DFT results

Task: estimate the PBE+D3(BJ) result for ZrPtSe4 [P2/m, #10] (shear strain of +2.25% between the [001] and [010] directions).
Answer: average nearest-neighbour interatomic distance 2.582 Å, d_min(Zr–first shell) 2.663 Å and distance from Zr to its farthest first-shell neighbor 2.690 Å

Task: estimate the PBE result for CoCrSi2 [P21] (+4.5% shear strain between [001] and [010]).
Answer: average nearest-neighbour interatomic distance 2.307 Å, d_min(Co–first shell) 2.249 Å and distance from Co to its farthest first-shell neighbor 2.927 Å

Task: estimate the PBEsol result for FeCoB2 [I-4m2, #119] (+2% strain along [100], no Poisson relaxation).
Answer: average nearest-neighbour interatomic distance 1.948 Å, d_min(B–first shell) 1.795 Å and distance from B to its farthest first-shell neighbor 1.813 Å

Q: What does PBEsol give for La2TiFeO6 [R-3, #148] ((0001) plane strained biaxially by +2%, remaining dimensions unchanged)?
A: The average nearest-neighbour interatomic distance is 2.076 Å, the d_min(Ti–first shell) is 1.979 Å and the distance from Ti to its farthest first-shell neighbor is 1.979 Å.

Task: estimate the PBEsol result for AlBN2 [P-4m2, #115] (shear strain of +3.6% between the [100] and [001] directions).
Answer: average nearest-neighbour interatomic distance 1.678 Å, d_min(Al–first shell) 1.831 Å and distance from Al to its farthest first-shell neighbor 1.855 Å

Task: estimate the PBEsol result for NbMoNi4Al2 [P4/mmm, #123] (shear strain of +4.5% between the [001] and [100] directions).
Answer: average nearest-neighbour interatomic distance 2.485 Å, d_min(Mo–first shell) 2.499 Å and distance from Mo to its farthest first-shell neighbor 2.551 Å

Task: estimate the r2SCAN result for cuprostibite (dicopper antimonide) (-1.5% strain along [110], no Poisson relaxation).
Answer: average nearest-neighbour interatomic distance 2.583 Å, d_min(Cu–first shell) 2.558 Å and distance from Cu to its farthest first-shell neighbor 2.836 Å

Task: estimate the PBEsol result for L11 CuPt (using the NiPt cell parameters).
Answer: average nearest-neighbour interatomic distance 2.603 Å and ⟨dNN⟩ (Cu site, 12-fold coordination) 2.640 Å